Computed values

PET-OMat-S (machine-learned potential) gives CsAcSeS [P2/m] an E_form of -1.84 eV per atom.
DFT (PBEsol) predicts that V2Mo [P-3m1] has an elastic modulus C13 of 189.9 GPa, an elastic modulus C33 of 285.3 GPa, an elastic modulus C44 of 81.45 GPa, an intraband plasma frequency ωp (isotropic average) of 6.257 eV, a Drude plasma frequency for light polarized in the basal plane of 6.374 eV and a c-axis unscreened plasma energy of 6.016 eV.